Calculated properties

1. Al3 Cu2 (P-3m1, no. 164), freestanding [2-1-10]-oriented nanowire, 0.74 nm in diameter,, longitudinal transport at 300 K, one 12-atom Al7Cu5 unit per period: PBEsol on rescaled r2SCAN geometries (remark: not checked against measurements; partly reconstructed from the ideal cut) conductance in the ballistic limit (Fermi energy shifted by -0.2 eV) 4.10 G₀, conductance in the ballistic limit (Fermi energy shifted by -0.1 eV) 4.08 G₀, conductance in the ballistic limit (Fermi energy shifted by +0.1 eV) 5.93 G₀, conductance in the ballistic limit (Fermi energy shifted by +0.2 eV) 5.58 G₀
2. Al3 Hf1 (I4/mmm, no. 139), freestanding [001]-oriented nanowire, 0.44 nm in diameter,, D0_22, 8-atom repeat unit (Al6Hf2), T = 300 K, axial transport: RPBE on rescaled r2SCAN geometries (remark: not checked against measurements; partly reconstructed from the ideal cut) ballistic conductance 1.03 G₀, specific ballistic conductance G_b/A 0.505 ×10¹⁵ S/m², Sharvin conductance per unit area relative to the bulk value 1.09, conductivity relative to bulk at the same constant relaxation time 0.857, majority-spin ballistic conductance fraction G_maj/(G_maj + G_min) 49 %
3. Al3 Os2 (I4/mmm, no. 139), freestanding [110]-oriented nanowire, 0.44 nm in diameter,, longitudinal transport at 300 K, one 5-atom Al3Os2 unit per period: r²SCAN (remark: not checked against measurements; partly reconstructed from the ideal cut; magnetic here, unlike the bulk, perhaps spuriously) ballistic conductance 0.979 G₀, specific ballistic conductance G_b/A 0.488 ×10¹⁵ S/m², Sharvin conductance per unit area relative to the bulk value 0.874, conductivity relative to bulk at the same constant relaxation time 0.945, majority-spin ballistic conductance fraction G_maj/(G_maj + G_min) 96 %
4. rhenium (P63/mmc, no. 194), freestanding [0001]-oriented nanowire, 1 nm in diameter,, periodic cell of 24 atoms, current parallel to the wire, at 300 K: RPBE on rescaled r2SCAN geometries (remark: not checked against measurements) ballistic conductance 9.60 G₀, specific ballistic conductance G_b/A 0.925 ×10¹⁵ S/m², Sharvin conductance per unit area relative to the bulk value 0.620, conductivity relative to bulk at the same constant relaxation time 0.405